Computed values

PBEsol on r2SCAN+rVV10 geometries predicts that a free-standing (101) film of 8 cation layers cut from polar orthorhombic (Pca21) Hf0.5Zr0.5O2 (polar axis c, Hf and Zr in alternate planes, in-plane lattice relaxed, with areas as cut, with 1 × (OH⁻ added on the positive face and H⁺ added on the negative face) per 37 Å² cell) (remark: not checked against measurements; rough, as the bare film leaves this phase) has an energy of reaction of the pristine film with H2O, per charge pair formed on its faces (negative if exothermic) of 0.052 eV.

r2SCAN+rVV10 predicts that a free-standing (0001) film of 2 cation layers cut from wurtzite (P63mc) GaN (2×2 cell, with 3 × (F⁻ added on the positive face and H⁺ added on the negative face) per 35 Å² cell) (remark: not checked against measurements; rough, as the bare film leaves this phase) has an energy of reaction of the pristine film with HF, per charge pair formed on its faces (negative if exothermic) of -2.003 eV.

LDA on r2SCAN+rVV10 geometries predicts that an unsupported 8-cation-layer HfO2 (100) slab cleaved from the tetragonal P42/nmc phase (top and bottom surfaces each with 2 H2O added per 37 Å², Miller indices of the 3.6 × 3.6 × 5.2 Å cell) (remark: the same calculation in r2SCAN+rVV10 missed its lab check; rough, as the bare film leaves this phase) has a total-energy change on adsorption per H2O added to the pristine slab (negative if stabilizing) of -1.696 eV.

r2SCAN on r2SCAN+rVV10 geometries predicts that an unsupported 8-cation-layer ZrO2 (100) slab cleaved from the tetragonal P42/nmc phase (top and bottom surfaces each with 1 HF added per 37 Å², Miller indices of the 3.6 × 3.6 × 5.2 Å cell) (remark: not checked against measurements; rough, as the bare film leaves this phase) has a total-energy change on adsorption per HF added to the pristine slab (negative if stabilizing) of -1.989 eV.